the wurtzite polymorph of Al0.75Sc0.25N with As substituting for 4.17 of every 100 anions (unstressed, disorder represented by a single Al36Sc12N46As2 quasirandom cell) was studied in r²SCAN+rVV10, where its mean bond length of Sc equals 2.095 Å.